{"compound": "orthorhombic Sn2ZnO3", "space_group": "Pmn21", "system": "v_{O}^{×} defect (next to 1 Sn and 2 Zn), calculated in a cell of 24 atoms", "method": "HSE06 hybrid DFT", "calculated max. energy gap near EF [eV]": 1.182, "calculated E_gap (HOMO-LUMO) [eV]": 1.182}
{"compound": "Co4Ni", "space_group": "Immm", "system": "(010) surface, 7.0 Å film", "method": "EAM (force field)", "specific surface energy [J m⁻²]": 2.9}
{"compound": "CaCoGa4", "space_group": "Pmma", "system": "neutral Ga-on-Ca antisite, 24-atom cell", "method": "HSE06 hybrid DFT", "density of states N(E) averaged over approximately EF ± 0.4 eV [states/eV per atom]": 0.281}
{"compound": "tetragonal LaAgOSe(100) slab", "space_group": "P4/nmm", "system": "10.2 Å thick film", "method": "HISS", "calculated smallest valence-to-conduction band gap at the same k-point [eV]": 1.908}
{"compound": "orthorhombic TiCoAl4(010) slab", "space_group": "Amm2", "system": "7.8 Å thick film", "method": "r2SCAN meta-GGA", "average distance from each atom to its closest neighbor [Å]": 2.498, "film thickness measured between the outermost atomic centers [Å]": 6.303, "minimum interatomic distance [Å]": 2.328}
{"compound": "ZnIn4P4S", "space_group": "R3m", "system": "(11-20) surface, 8.2 Å film", "method": "HSE06 hybrid DFT", "calculated smallest valence-to-conduction band gap at the same k-point [eV]": 2.006}
{"compound": "rhombohedral Ga2Al3(10-11) slab", "space_group": "R-3m", "system": "7.5 Å thick film", "method": "vdW-DF-C09", "remark": "doubtful: it includes the strain energy of another functional's geometry", "specific surface energy [J m⁻²]": 1.0}
{"compound": "ThZrTiO6", "space_group": "Cm", "method": "r2SCAN meta-GGA", "mean separation ⟨d⟩ between titanium and its 6 closest neighbors [Å]": 1.990, "mean separation ⟨d⟩ between zirconium and its 6 closest neighbors [Å]": 2.091}